Calculated properties

potassium bromide [No. 194]
functional: PBE
energy of formation: -1.7 eV/atom
lab value: KBr (Fm-3m): formation enthalpy -394 kJ/mol (298 K)